We ran PBEsol on LiRhPtBi (F4̄3m) (pressurized to 9 GPa) and found that its average volume per atom is 15.3 Å³ per atom.